1. ordered Sn₀.₅Ge₀.₅C₇ (P4̄2m): GFN1-xTB (tight binding) elastic constant C13 251.8 GPa, elastic constant C33 614.4 GPa, elastic constant C44 263.5 GPa
2. ordered SnS₁.₂₅Se₀.₇₅ (R3m): PET-OMAD-S (machine-learned potential) bulk modulus 38 GPa
3. ordered PbZr₀.₅Ti₀.₅O₃ (P4/mmm): AM05 mean electron mass 0.75 electron masses
4. AuGaNI (R3m): rSCAN density of states within about 0.2 eV of the Fermi level 0.294 states/eV per atom
5. BiInGa₂O₆ (P3̄m1): PBEsol mean electron mass 0.24 electron masses
6. Li2TaPO6 (R3): RPBE (remark: doubtful: it includes the strain energy of another functional's geometry) energy of formation -2.10 eV per atom
7. TiNiAl₄ (Amm2), [100]–[001] shear strain: +1.5%: PBE density of states within about 0.2 eV of the Fermi level 0.539 states/eV per atom, energy relative to the unstrained cell 0.891 meV/atom, shear stress 1.298 GPa
8. ordered Ga₀.₇₅Al₀.₂₅N (P4̄3m), +1% [111] uniaxial strain: PBE (remark: without LO-TO splitting) top optical phonon 673 cm⁻¹